Calculated properties

## Si, B-vacancy complex (B_Si–Vac_Si), in the most stable geometry along its diffusion pathway
GGA-PBEsol results
remark: a rival form or path lies close; the same calculation in r2SCAN missed its lab check
relaxation volume in charge state 0: -27.0 Å^3

## theta-TaN, defect pair of a Ti dopant on a Ta site and a Ta vacancy defect (Ti_Ta–Vac_Ta), in the most stable geometry along its diffusion pathway
r²SCAN results
remark: not checked against measurements
defect relaxation volume: -5.3 Å^3
on-site magnetic moment of the solute: 0.0 Bohr magnetons
defect-induced change in total magnetic moment: 0.7 Bohr magnetons

## ZnGaInO4 (#10), Ir dopant on a Ga site (Ir_Ga), ordered cation arrangement, most stable geometry at each charge q
HSE results
remark: not checked against measurements
relaxation volume in charge state 0: 5.8 Å^3

## beta-Ga2O3, As dopant on a Ga site (As_Ga), ground-state structure at each charge state q
r²SCAN results
remark: not checked against measurements
relaxation volume at charge +2, Fermi level at the top of the valence band: 1.0 Å^3
ΔV_rel (q = +2, E_F = E_C): 15.4 Å^3
dE_f/dε_∥ ((001) biaxial strain, tension positive, charge state +2, E_F = E_VBM): -14 meV/%
rate of change of formation energy with axial tensile strain, stress applied along [100] only, charge +2, electron chemical potential at the valence band maximum: -7 meV/%

## monoclinic HfO2 (P21/c), interstitial F next to interstitial H, in its lowest form at each charge
HSE results
remark: not checked against measurements
relaxation volume at charge +1, Fermi level at the top of the valence band: 1.9 Å^3
ΔV_rel (q = +1, E_F = E_C): 1.9 Å^3

## IrAl (Pm-3m), Ru on Al's site
r²SCAN results
relaxation volume in a 216-site supercell: 2.8 Å^3
minimum interatomic distance between the defect atom and Ir: 2.65 Å
Q_Bader(Ru), defect atom: -0.01 e

## alpha-Al2O3 (#167), In interstitial defect (In_i), in the most stable geometry along its diffusion pathway
GGA-PBEsol results
remark: a rival form or path lies close; not checked against measurements
relaxation volume at charge +1, Fermi level at the top of the valence band: 28.3 Å^3
ΔV_rel (q = +1, E_F = E_C): 36.5 Å^3

## AlN, B dopant on an Al site (B_Al), ground-state structure at each charge state q
r²SCAN results
remark: not checked against measurements
relaxation volume in charge state 0: -10.0 Å^3
dE_f/dε for biaxial strain in the (001) plane, tension positive, q = 0: 205 meV/%
slope of defect formation energy vs. axial tensile strain, uniaxial stress in the [100] direction, q = 0: 73 meV/%

## Ir (Fm-3m), interstitial S
r²SCAN results
relaxation volume in a 216-site supercell: 19.4 Å^3
minimum interatomic distance between the defect atom and Ir: 2.17 Å
Q_Bader(S), defect atom: -0.20 e

## Al2Cu (#140), V_Al–Cl complex, Cl coordinated by 4 Al and 2 Cu
r²SCAN results
remark: rough, from a coarse k-mesh
defect relaxation volume: 14.2 Å^3

## Ge, substitutional In atom (In_Ge), ground-state structure at each charge state q
DD-r²SCAN results
relaxation volume at charge -1, Fermi level at the top of the valence band: 11.4 Å^3
ΔV_rel (q = -1, E_F = E_C): 3.7 Å^3
dE_f/dε_∥ ((001) biaxial strain, tension positive, charge state -1, E_F = E_VBM): -68 meV/%
rate of change of formation energy with axial tensile strain, stress applied along [110] only, charge -1, electron chemical potential at the valence band maximum: -34 meV/%

## zinc-blende Si0.5Ge0.5, S interstitial defect (S_i), ordered alloy, at the energy minimum of the migration path
r²SCAN results
remark: a rival form or path lies close; not checked against measurements
relaxation volume in charge state 0: 21.8 Å^3

## 4H-SiC, Au dopant on a Si site (Au_Si), ground-state structure at each charge state q
r²SCAN results
remark: not checked against measurements
relaxation volume at charge +1, Fermi level at the top of the valence band: 8.4 Å^3
ΔV_rel (q = +1, E_F = E_C): 8.7 Å^3
dE_f/dε_∥ ((001) biaxial strain, tension positive, charge state +1, E_F = E_VBM): -215 meV/%
dE_f/dε for uniaxial stress ∥ [100] (ε > 0 in tension, q = +1, E_F = E_VBM, min. over orientations): -131 meV/%
max. dE_f/dε over orientations (uniaxial stress ∥ [100], tensile ε > 0, q = +1, E_F = E_VBM): -63 meV/%

## rutile GeO2 (P42/mnm), Co on Ge's site, in its lowest form at each charge
DD-r²SCAN results
remark: not checked against measurements
relaxation volume at charge -1, Fermi level at the top of the valence band: 0.7 Å^3
ΔV_rel (q = -1, E_F = E_C): -7.7 Å^3
dE_f/dε_∥ ((001) biaxial strain, tension positive, charge state -1, E_F = E_VBM): -16 meV/%
rate of change of formation energy with axial tensile strain, stress applied along [100] only, charge -1, electron chemical potential at the valence band maximum: -4 meV/%

## cubic CaF2, calcium–fluorine divacancy (Vac_Ca–Vac_F), ground-state structure at each charge state q
r²SCAN results
remark: not checked against measurements
relaxation volume at charge -2, Fermi level at the top of the valence band: 17.1 Å^3
ΔV_rel (q = -2, E_F = E_C): -4.5 Å^3

## monoclinic ZrO2 (#14), Bi dopant on a Zr site (Bi_Zr), ground-state structure at each charge state q
DD-r²SCAN results
remark: not checked against measurements
relaxation volume at charge -1, Fermi level at the top of the valence band: 12.0 Å^3
ΔV_rel (q = -1, E_F = E_C): 11.7 Å^3
dE_f/dε_∥ ((001) biaxial strain, tension positive, charge state -1, E_F = E_VBM): -215 meV/%
rate of change of formation energy with axial tensile strain, stress applied along [100] only, charge -1, electron chemical potential at the valence band maximum: -98 meV/%

## Ag, substitutional Sb atom (Sb_Ag)
GGA-PBEsol results
remark: this method missed its lab check
defect relaxation volume: 7.9 Å^3
strain derivative of the formation energy under tensile biaxial strain in the (111) plane: -66 meV/%
strain derivative of the defect formation energy under uniaxial tension along [100]: -9 meV/%

## GaN, Cl interstitial defect (Cl_i), in the most stable geometry along its diffusion pathway
GGA-PBEsol results
remark: a rival form or path lies close; not checked against measurements
relaxation volume at charge +1, Fermi level at the top of the valence band: 18.7 Å^3
ΔV_rel (q = +1, E_F = E_C): 24.3 Å^3

## LuAl2 (#227), Al interstitial (Al_i)
r²SCAN results
remark: a host atom left its site as it relaxed
relaxation volume in a 192-site supercell: 26.9 Å^3
minimum interatomic distance between the defect atom and Al: 2.44 Å

## Ta (#229), substitutional Ru atom (Ru_Ta)
RPBE results
remark: the same calculation in PBEsol missed its lab check
defect relaxation volume: -5.6 Å^3
strain derivative of the formation energy under tensile biaxial strain in the (110) plane: 65 meV/%
strain derivative of the defect formation energy under uniaxial tension along [100]: 16 meV/%

## W (#229), substitutional Mo atom (Mo_W)
r²SCAN results
relaxation volume in a 216-site supercell: -0.3 Å^3
minimum interatomic distance between the defect atom and W: 2.74 Å
Q_Bader(Mo), defect atom: 0.16 e

## CoSi2 (#225), B dopant on a Si site (B_Si)
r²SCAN results
relaxation volume in a 192-site supercell: -6.2 Å^3
minimum interatomic distance between the defect atom and Co: 1.98 Å
distance of the B defect atom from the centre of its site: 0.51 Å
Q_Bader(B), defect atom: -0.28 e

## AuAl2 (Fm-3m), interstitial Cl
r²SCAN results
remark: a host atom left its site as it relaxed
relaxation volume in a 192-site supercell: 27.6 Å^3
minimum interatomic distance between the defect atom and Al: 2.27 Å
Q_Bader(Cl), defect atom: -0.95 e

## ordered Hf0.5Zr0.5O2 (#7), C dopant on an O site (C_O), alloy with ordered site occupancies, energetically preferred defect structure taken separately for each charge
HSE results
remark: not checked against measurements
relaxation volume at charge +3, Fermi level at the top of the valence band: 7.7 Å^3
ΔV_rel (q = +3, E_F = E_C): 13.0 Å^3

## Pd2Si (P-62m), H migration by the interstitial mechanism, at the highest saddle for diffusion in three dimensions, H next to 2 Pd and 1 Si
r²SCAN results
remark: rough, from a coarse k-mesh
defect relaxation volume: 5.7 Å^3

## β-Si3N4, H interstitial defect (H_i), ground-state structure at each charge state q
HSE results
remark: not checked against measurements
relaxation volume at charge +1, Fermi level at the top of the valence band: 2.0 Å^3
ΔV_rel (q = +1, E_F = E_C): 4.3 Å^3
dE_f/dε_∥ ((001) biaxial strain, tension positive, charge state +1, E_F = E_VBM): -74 meV/%
rate of change of formation energy with axial tensile strain, stress applied along [100] only, charge +1, electron chemical potential at the valence band maximum: -21 meV/%

## cassiterite (SnO2), defect pair of a Ga dopant on a Sn site and a H interstitial defect (Ga_Sn–H_i), ground-state structure at each charge state q
DD-r²SCAN results
remark: not checked against measurements
relaxation volume in charge state 0: -2.3 Å^3
dE_f/dε for biaxial strain in the (001) plane, tension positive, q = 0: 1 meV/%
lowest slope of formation energy vs. tensile strain among defect orientations, uniaxial stress along [100], charge 0: -23 meV/%
dE_f/dε for uniaxial stress ∥ [100] (ε > 0 in tension, q = 0, max. over orientations): 24 meV/%

## tetragonal MoSi2, Sc dopant on a Mo site (Sc_Mo)
GGA-PBEsol results
remark: not checked against measurements
defect relaxation volume: 6.2 Å^3
strain derivative of the formation energy under tensile biaxial strain in the (001) plane: -76 meV/%
strain derivative of the defect formation energy under uniaxial tension along [100]: -28 meV/%

## C (Fd-3m), Au on C's site, in its lowest form at each charge
r²SCAN results
remark: the spin is unsure
relaxation volume at charge -1, Fermi level at the top of the valence band: 16.4 Å^3
ΔV_rel (q = -1, E_F = E_C): 15.6 Å^3
dE_f/dε_∥ ((001) biaxial strain, tension positive, charge state -1, E_F = E_VBM): -823 meV/%
dE_f/dε for uniaxial stress ∥ [110] (ε > 0 in tension, q = -1, E_F = E_VBM, min. over orientations): -434 meV/%
max. dE_f/dε over orientations (uniaxial stress ∥ [110], tensile ε > 0, q = -1, E_F = E_VBM): -378 meV/%

## ZnO, defect pair of a Na dopant on a Zn site and an O vacancy defect (Na_Zn–Vac_O), ground-state structure at each charge state q
DD-r²SCAN results
remark: not checked against measurements
relaxation volume at charge -1, Fermi level at the top of the valence band: -3.6 Å^3
ΔV_rel (q = -1, E_F = E_C): -6.1 Å^3
dE_f/dε_∥ ((001) biaxial strain, tension positive, charge state -1, E_F = E_VBM): 24 meV/%
dE_f/dε for uniaxial stress ∥ [100] (ε > 0 in tension, q = -1, E_F = E_VBM, min. over orientations): -4 meV/%
max. dE_f/dε over orientations (uniaxial stress ∥ [100], tensile ε > 0, q = -1, E_F = E_VBM): 28 meV/%

## HfAl3 (#139), Al vacancy defect (Vac_Al), Al(4d) site in the D0_22 phase
r²SCAN results
relaxation volume in a 256-site supercell: -0.9 Å^3
d_min(vacancy–Al): 2.81 Å

## InP, defect pair of a N dopant on a P site and a H interstitial defect (N_P–H_i), ground-state structure at each charge state q
r²SCAN results
relaxation volume in charge state 0: -6.4 Å^3
dE_f/dε for biaxial strain in the (001) plane, tension positive, q = 0: 25 meV/%
lowest slope of formation energy vs. tensile strain among defect orientations, uniaxial stress along [110], charge 0: -22 meV/%
dE_f/dε for uniaxial stress ∥ [110] (ε > 0 in tension, q = 0, max. over orientations): 46 meV/%